DFT results

Formula, Symmetry, Functional, Remark, Maximum zone-center phonon frequency (no LO-TO splitting) [cm⁻¹]
WTiHfSi6, P2, PET-OMAD-S (machine-learned potential), without LO-TO splitting, 396